{"formula": "amorphous In-Zn oxide (In:Zn = 1:3)", "case": "Zn atom (neighbours O at 1.91, 1.95 and 1.96 Å; nearest metal Zn at 2.84 Å; 2.03 Å from the defect) at an O vacancy (charge +1; the missing O was bonded to 1 In and 3 Zn; nearest metals Zn at 1.9 Å, Zn at 2.0 Å, Zn at 2.1 Å, In at 2.2 Å and Zn at 3.1 Å)", "xc": "DFT (r2SCAN)", "remark": "a learned potential made the glass; it may ionize in a larger cell; this form is never the stable one in HSE06", "l = 0 component of the spin population in the atom's PAW augmentation sphere [electrons]": 0.014, "p contribution to the atom's net spin in its projector augmented-wave (PAW) sphere [electrons]": 0.024, "atomic d spin population ρd within the PAW radius [electrons]": 0.013}
{"formula": "formation of MoCl₃* and NH₃* from Mo(NH₃)Cl₃* on the Mo/N-terminated (001) facet of β-phase Mo₂N", "xc": "rev-vdW-DF2", "remark": "this method missed its lab check; the barrier may be far too high, as the path may not begin at the reactant's lowest pose", "Ea from the adsorbed reactant [eV]": 0.78}
{"formula": "isolated In⁰–Re⁰ atom pair", "case": "for the lowest-energy unrestricted determinant found", "xc": "scalar-relativistic r2SCAN", "twice the total spin projection (2S_z) at 2 Å": 4, "twice the total spin projection (2S_z) at 2.4 Å": 4}
{"formula": "SiCl2 adsorbed on Si-terminated C54-TiSi2(111) precovered with 17.6 Si per nm²", "case": "1.36 nm² cell", "xc": "optB88-vdW//rev-vdW-DF2", "remark": "the same calculation in rev-vdW-DF2 missed its lab check on clean surfaces; the surface itself rearranges; the layer rearranges into a lower form than its reference; the layer has a lower arrangement that the search missed; the search may have missed a lower arrangement of the layer", "chemisorption or physisorption energy (negative if bound) [eV]": -3.09, "ΔΔE_ads vs. clean surface (positive = weaker binding) [eV]": -1.18}
{"formula": "decomposition of adsorbed SiI to I and Si adatoms over nickel-terminated delta-Ni₂Si(100) (lattice constants ordered b < a < c)", "xc": "optB88-vdW//rev-vdW-DF2", "remark": "the same calculation in rev-vdW-DF2 missed its lab check; a bond is so stretched that an adsorbate may be little more than its pieces", "Ea from the adsorbed reactant [eV]": 0.18}
{"formula": "Σ41 (540)[001] symmetric tilt grain boundary in CsCl-type IrAl", "xc": "DFT (r2SCAN)", "remark": "a lower structure may exist", "minimum Al-Al distance [Å]": 2.51, "minimum Al-Ir internuclear distance [Å]": 2.44, "minimum Ir-Ir distance [Å]": 2.67}
{"formula": "alpha-beryllia", "case": "interstitial Li (Liᵢ), charge state +1, free-carrier scattering neglected, directionally averaged", "xc": "r2SCAN + T-matrix and Boltzmann transport", "remark": "this method missed its lab check on dopants that give free carriers; the defect's scattering is probably a little low", "n_defect for a 10% reduction in κL at 300 K [per cm³]": 1.5e+19, "n_defect for a 50% reduction in κL at 300 K [per cm³]": 2.9e+20}
{"formula": "Mo(CH₂CCH₂)(ads) → Mo(ads) + CH₂CCH₂(ads) on Mo(111)", "xc": "optB88-vdW//rev-vdW-DF2", "remark": "the same calculation in rev-vdW-DF2 missed its lab check; the saddle has no imaginary mode on a rigid slab", "Ea from the adsorbed reactant [eV]": 0.64}
{"formula": "bare CoSi2(111), ending in a Si-Co-Si trilayer", "case": "O atom (in C4CoO4; bonded to C, and to Si of the surface) of reacted Co2(CO)8 (split into 2 × C4CoO4 (on Co and Si)), coverage 0.91 per nm²", "xc": "RPBE ΔSCF on r2SCAN+rVV10 geometries", "remark": "not checked against measurements; other products may be lower", "O 1s binding energy shift relative to the average over inequivalent O atoms bonded to C in gas-phase Co₂(CO)₈, with the adsorbate-free surface's work function added [eV]": -2.36}
{"formula": "cubic yttria", "case": "Sn-on-Y substitution (Sn_Y), charge +1, on the Y site with 6 O at 2.28 Å, atom: O with 1 Sn at 2.12 Å and 3 Y at 2.30 to 2.38 Å, 2.1 Å from the defect", "xc": "HSE06 ΔSCF on r2SCAN geometries", "remark": "such values missed their lab check", "EB(O 1s) − EB(O 1s, perfect crystal) [eV]": 0.62}
{"formula": "SiF4 adsorbed on β-Si3N4(0001) with 6.0 NH2 and 6.0 NH per nm²", "case": "coverage 0.67 per nm², intact", "xc": "HSE06-D3//r2SCAN+rVV10", "remark": "not checked against measurements", "E_slab+ads − E_slab − E_ads,free [eV]": -0.77}
{"formula": "monoclinic hafnia", "case": "S-on-O substitution (S_O), mean over directions, uncharged defects at 1×10^20 cm^-3, S relaxed away from the 3-coordinated O lattice site", "xc": "r2SCAN + T-matrix and Boltzmann transport", "remark": "this method missed its lab check; the host's anharmonic force constants fit less well than usual", "lattice thermal conductivity at 300 K with defect scattering from the mass difference only [W m⁻¹ K⁻¹]": 12.9, "lattice thermal conductivity at 300 K with defect scattering from force-constant changes only [W m⁻¹ K⁻¹]": 11.1}